crystal	case	functional	remark	result
CH2 adsorbed on Ru(0001) precovered with 5.9 C2H5 per nm²	1.02 nm² cell	rev-vdW-DF2	the layer rearranges into a higher form than its reference, and a lower one may exist	shortest bond from adsorbate C to surface Ru 2.04 Å; shortest bond from adsorbate H to surface Ru 1.78 Å; longest C-H bond length within the adsorbate 1.24 Å
CHCCH on Al/Ru-terminated RuAl(110)	-	rev-vdW-DF2	-	shortest bond from adsorbate C to surface Ru 2.04 Å; shortest bond from adsorbate C to surface Al 2.13 Å; longest C-H bond length within the adsorbate 1.11 Å; longest C-C bond length within the adsorbate 1.41 Å